{"compound": "WMo3S8", "space_group": "Pmm2", "method": "GFN1-xTB (tight binding)", "remark": "doubtful: it relaxed to a cell whose proportions differ from the given one's by over 8%", "min. optical phonon freq. at Γ (imag. as negative) [cm⁻¹]": 21.80}
{"compound": "Ti₃HfO₈", "space_group": "C2/m", "system": "under biaxial strain of +1% in the (100) plane", "method": "GFN1-xTB (tight binding)", "volume per atom [Å3/atom]": 9.8}